r2SCAN gives SiSn (space group C222) an a-axis lattice constant of 3.060 Å, a unit-cell edge length b of 7.296 Å, a unit cell dimension c of 30.96 Å, a crystal density of 5.643 g/cm^3, a mean distance to the closest neighbouring atom of 2.684 Å and a d_min(Sn–any atom) of 2.702 Å.